First-principles data

low-density amorphous InGaZnO<sub>4</sub> (5.53 g/cm³), O atom (bonded to 1 In, 1 Ga and 1 Zn; 3.03 Å from the defect) at an O vacancy holding two H (charge 0; as two H on metals; the missing O was bonded to 1 In, 1 Ga and 1 Zn; nearest metals Zn at 2.6 Å, In at 2.6 Å, Ga at 2.7 Å, Zn at 2.9 Å and Zn at 3.2 Å) | r2SCAN (remark: such values missed their lab check; a learned potential made the glass) | ¹⁷O quadrupole coupling constant (C_Q) 5.25 MHz | electric field gradient asymmetry parameter 0.55
α-cristobalite SiO<sub>2</sub>(101) at a coverage of 4.9 NH<sub>2</sub> nm⁻², band of the rock of NH2 bonded to Si (4 modes per cell) at the reacting site after the step N-H* + HfCl4 → N-HfCl3* + HCl, lateral cell size 1.6 nm² | r2SCAN+rVV10 (remark: such values missed their lab check in r2SCAN+rVV10; one of several forms of this termination; the product may have lower forms; less sure, as it couples to atoms that were held) | intensity-weighted ⟨ν̃_harm⟩ 865 cm-1 | harmonic frequency ω of the deuterated analog (D for H) 653 cm-1